Computed values

the perovskite VYO₃ (001) surface (space group No. 62) (5.2 Å film) was studied in HSE06 (remark: doubtful: it includes the strain energy of another functional's geometry), where its specific surface energy equals 1.5 J/m2. Within vdW-DF, the tetragonal InBa₂O₃Cl (100) surface (space group No. 129) (8.4 Å film) (remark: doubtful: it includes the strain energy of another functional's geometry) is found to have a specific surface energy of 0.7 J/m2. Within r²SCAN, Fe replacing Ni in monoclinic Ni₂MnSc₂ (space group No. 12) (1 in 12) (remark: doubtful) is found to have a ΔE_sub of 1.1 eV. Within PBEsol, the tetragonal Sn₄GeSe₅ (110) surface (space group No. 79) (13.1 Å film) is found to have a specific surface energy of 0.3 J/m2. The (010) surface of Zr6C5O (space group C2/m) (14.8 Å film) was studied in TM, where its DOS near EF (about ±0.2 eV) equals 0.372 states/eV per atom. Within r²SCAN, Ag replacing Pt (next to 8 Al and 2 Cu) in tetragonal Al₈CuPt₂Rh (space group No. 89) (1 in 4) is found to have a lattice parameter a of 6.015 Å, a c-axis length of 5.222 Å, an average distance from the impurity site to the 10 nearest atoms of 2.662 Å and a per-atom volume change ΔV/V0 of 1.220 %. A neutral Cu-on-Ti antisite (8-fold site) in Ti3Co4Cu (space group R-3m) (32-atom cell, from the pure elements) was studied in mBEEF (remark: doubtful: it includes the strain energy of another functional's geometry), where its formation energy E_f equals 1.0 eV. Within r²SCAN, Pb replacing Lu in rhombohedral LuLiC₂O₆ (space group No. 148) (1 in 4) is found to have a ΔE_sub of 7.7 eV. Within r²SCAN, Zn replacing Al (site 5 of 5) in monoclinic Al₅GaIn₂As₈ (space group No. 6) (1 in 10) is found to have a ΔE_sub of 1.3 eV. Within TASK, the orthorhombic Ga₅P₃As₂ (010) surface (space group No. 44) (9.8 Å film) is found to have an E_vac − E_VBM of 5.4 eV. Si replacing Sb in orthorhombic AlInPSb (space group No. 26) (1 in 8) was studied in LDA (remark: doubtful: it includes the strain energy of another functional's geometry), where its ΔE_sub equals 0.7 eV. orthorhombic Ga₆Y₂As₇N (space group No. 38) was studied in mBEEF (remark: doubtful: it includes the strain energy of another functional's geometry), where its formation energy referenced to the Pmm2 phases of YGa₃N₄ and YGa₃As₄ equals 130.7 meV atom⁻¹.